Computed values

According to transition-state theory on optB88-vdW//r2SCAN+rVV10 (no better than guessing on published processes), the initial uptake of bis(cyclopentadienyl)ruthenium with no inhibitor on model native CuO_x surface (Cu2O(100), 5.6 bridge-bonded OH per nm²) relative to an amorphous SiO2 surface (4.1 OH per nm²) (at 10 Pa precursor) (remark: r2SCAN+rVV10 missed its lab check on sticking probabilities; first steps on ideal surfaces, not a film's selectivity; one patch of a glass that a learned potential made; the slab has a lower form; this approach missed its lab check on selectivity; uptake on oxidised Cu is rough) has a log10 of the uptake rate on oxidised Cu over that on SiO2 at 150 °C of 2.9, a log10 of the uptake rate on oxidised Cu over that on SiO2 at 250 °C of 1.5 and a log10 of the uptake rate on oxidised Cu over that on SiO2 at 350 °C of 0.6.